Simulation summary

With r2SCAN, we obtain for Na4MnNiCl8 (space group P2/m) a calculated Eg of 1.70 eV.

Calculations on the (10-10) surface of hcp Ru (space group P63/mmc) (7.1 Å film) with PBEsol yield a calculated Eg of 0.00 eV. As measured, bulk Ru (hexagonal, P63/mmc) has a band gap of 0 eV (a metal, no gap).

With PBE0@PBE, we obtain for a two-dimensional crystal of Pb4TeSe3 a calculated Eg of 2.00 eV.

With PBE, we obtain for In2Sc3N5 (010) (space group No. 71) (9.1 Å thick) a calculated Eg of 1.00 eV.